Within r²SCAN+rVV10, adsorbed O$_2$ on Ge(111):H with every surface Ge site bearing one H (associative (non-dissociative) adsorption at 0.80 nm⁻²) (remark: at best metastable, as a reacted form is lower in r2SCAN+rVV10) is found to have a deformation energy of the surface of 0.00 eV, a deformation energy of the adsorbate of 0.00 eV, an interaction energy of the deformed adsorbate and surface of -0.07 eV, a nonlocal dispersion term of the adsorption energy of -0.06 eV, a zero-point energy change on adsorption of 0.01 eV and a highest harmonic wavenumber of the adsorbate of 1620 cm-1.

Within r²SCAN+rVV10, atomic N adsorbed on bare anatase TiO2(001) (coverage 0.78 per nm²) (remark: the real surface's reconstruction is left out; the surface is metastable, as it has a lower form; a bond of the surface opens) is found to have a deformation energy of the surface of 2.84 eV, an interaction energy of the deformed adsorbate and surface of -5.70 eV, a nonlocal dispersion term of the adsorption energy of -0.08 eV, a zero-point energy change on adsorption of 0.10 eV and a highest harmonic wavenumber of the adsorbate of 1398 cm-1.